Al3Co (space group P4/mmm) / DFT-PBEsol / DOS within ~0.2 eV of EF 0.456 states/eV per atom / average Fermi velocity 5.796 10⁵ m/s / Voigt–Reuss–Hill shear modulus 33.29 GPa / VRH-averaged elastic modulus E 90.82 GPa / elastic stiffness c11 227.8 GPa / elastic stiffness c12 70.44 GPa
BeZnGe2Bi4 (space group I-4) / HISS / DOS within ~0.2 eV of EF 0.011 states/eV per atom
O4Sc2Zn spinel / mBJ / electron effective mass 0.76 m₀
Ba4BrSbSe2 (space group I4/mmm) / optB88-vdW / harmonic average of the effective mass of holes over crystal directions 0.308 m₀ / Voigt–Reuss–Hill shear modulus 19.31 GPa / VRH-averaged elastic modulus E 48.03 GPa / elastic stiffness c11 79.03 GPa / elastic stiffness c12 8.38 GPa / elastic stiffness c13 8.75 GPa
Y2ZnSb4 (space group P-4m2) / DFT-HSE06 / DOS within ~0.2 eV of EF 0.252 states/eV per atom
Pb5SrTe6 (space group C2/m), P = 1.5 GPa / DFT-HSE06 / mean atomic volume 34 Å3/atom
BaSrZnAg (space group F-43m) / PET-OMat-S (machine-learned potential) (remark: without LO-TO splitting) / top zone-centre optical mode 101 1/cm
laitakarite (Bi4Se3) (space group R-3m), -4.5% uniaxial strain along [1-100] / r2SCAN+D3(BJ) (remark: without LO-TO splitting) / top zone-centre optical mode 173 1/cm
BiNiSc2 (space group Amm2) / DFT-HSE06 / DOS within ~0.2 eV of EF 0.367 states/eV per atom / average Fermi velocity 4.038 10⁵ m/s / Voigt–Reuss–Hill shear modulus 47.52 GPa / VRH-averaged elastic modulus E 120.3 GPa / Poisson's ratio from the Hill-averaged bulk and shear moduli 0.266 / polycrystalline longitudinal sound velocity 4.594 km s⁻¹
Si2Ta2TiZr (space group I4mm) / N12 / formation energy from the elements -0.8 eV per atom
AlRu2Sc (space group Fm-3m) / PET-OMAD-S (machine-learned potential) / formation energy from the elements -0.5 eV per atom
Al7Bi2P3Sb2 (space group R3m) / DFT-PBEsol / mean atomic volume 26 Å3/atom
Mg3Sc4Ti (space group P4/mmm) / DFT-r2SCAN / mean atomic volume 23 Å3/atom
Ti2CuAl3 (space group R-3m), +0.75% biaxial strain in the (11-20) plane / PBEsol+SOC / DOS within ~0.2 eV of EF 0.967 states/eV per atom / maximum atom-resolved spin moment 0.192 μ_B / highest atom-resolved orbital moment mL in absolute value 0.003 μ_B
PtRh2 (space group P-3m1), keeping the PtPd2 lattice / HISS+SOC / calculated bandgap 0.0 eV
Sn2ZrS3Te3 (space group P3m1) / r2SCAN+rVV10 / DOS within ~0.2 eV of EF 0.206 states/eV per atom
CoZn3Te4 (space group P-42m) / HISS / harmonic average of the effective mass of holes over crystal directions 0.338 m₀ / maximum atom-resolved spin moment 2.658 μ_B
Cd3PBrI2 (space group Pm), -1.5% uniaxial strain along [010] / CHGNet 0.3.0 (machine-learned potential) / ΔE vs. the undeformed cell 0.151 meV per atom / stress along the uniaxial loading direction (positive for tension) -0.121 GPa
HgZn3Te2S2 (space group Cm) / WC / formation energy from the elements -0.4 eV per atom
ZrTi2Se6 (space group R-3) / r2SCAN+D3(BJ) / DOS within ~0.2 eV of EF 0.120 states/eV per atom
AlCu3Zn2 (space group Cmmm) / vdW-DF-C09 / mean atomic volume 12 Å3/atom
HgPbS2 (space group P-4m2), P = 1 GPa / PBE0+SOC / calculated bandgap 1.8 eV
Ag4CaPd (space group F-43m), -1% (111) biaxial strain / SevenNet-l3i5 (machine-learned potential) (remark: without LO-TO splitting) / top zone-centre optical mode 242 1/cm
GaOSe2Y (space group P4/nmm), keeping the YInOSe2 lattice / AM05 / calculated bandgap 0.6 eV